## RuTiAl in I4mm, +2.25% shear strain between [110] and [001]
DFT (r2SCAN) results
net moment: 0.32 μB/atom

## Cu2SiO4 in I-42d
DFT (PBEsol) results
remark: doubtful: two programs disagree under PBEsol
net moment: 0.18 μB/atom